Simulation summary

At the DD-RSH-CAM level, Pb incorporated on the Sb sublattice in antimonselite (Sb2Se3) (on the 4c site with 6 Se neighbours at a mean 2.95 Å) shows a minimum Pb–Se interatomic distance in charge state +1 of 2.94 Å, a displacement of Pb from the lattice site in charge state +1 of 0.59 Å, a minimum Pb–Se interatomic distance in charge state -1 of 2.92 Å and a displacement of Pb from the lattice site in charge state -1 of 0.26 Å.
According to HSE06, Pb on Mg's site in MgZn7Se8 in F-43m (an ordered alloy) has a minimum Pb–Se interatomic distance in charge state +2 of 2.63 Å, a displacement of Pb from the lattice site in charge state +2 of 0.03 Å, a minimum Pb–Se interatomic distance in charge state +1 of 2.73 Å, a displacement of Pb from the lattice site in charge state +1 of 0.03 Å, a minimum Pb–Se interatomic distance in charge state 0 of 2.82 Å and a displacement of Pb from the lattice site in charge state 0 of 0.23 Å.